DFT results

α-cristobalite SiO2(101) with 4.9 NH2 per nm², etch step (*O)3SiF + HCl(g) → (*O)2SiClF + *OH (HCl breaking the Si-O back bond), 1.63 nm² cell | rev-vdW-DF2//r2SCAN+rVV10 (remark: not checked against measurements; a proton is already shared or passed in the adsorbed state; the surface is metastable, as it has a lower form) | binding energy of the reactant to the surface (negative if bound) -0.64 eV